First-principles data

rev-vdW-DF2 predicts that GaScCl6 (space group C2, #5) has a volume of 24.4 Å³/atom.